Calculated properties

| Compound | Space group | Case | Functional | Remark | ΔE_f [eV] |
|---|---|---|---|---|---|
| Y₄AgSeS₂ | P2/m | neutral selenium-on-silver antisite defect (SeAg), 32 atoms per supercell, pure elements as reference | DFT (r2SCAN) | - | -4.02 |
| CaTi₂Ir₃ | P4/mmm | neutral iridium self-interstitial (Irᵢ), 54 atoms per supercell, pure elements as reference | rMS-RPBEl | doubtful: it includes the strain energy of another functional's geometry | 3.58 |
| Cd₂Hg₂SSe₃ | Pm | neutral cadmium vacancy (VCd) (next to 1 S and 3 Se), 32 atoms per supercell, pure elements as reference | OFR2 | doubtful: it includes the strain energy of another functional's geometry | 3.27 |
| GaAl₃PSb₃ | R3m | neutral phosphorus-on-aluminum antisite defect (PAl) (site 2 of 3), 32 atoms per supercell, pure elements as reference | hybrid DFT (HSE06) | doubtful: it includes the strain energy of another functional's geometry | 2.18 |